crystal	system	method	remark	shortest Ta–X distance (X = any atom) [Å]
interstitial Ta in organosilicate glass (SiCOH) with CH2 making up a quarter of the inter-silicon bridges	q = +2, average of the lowest-energy sites of the cells	r²SCAN	this method missed its lab check; the glass is a bond-switching model	1.73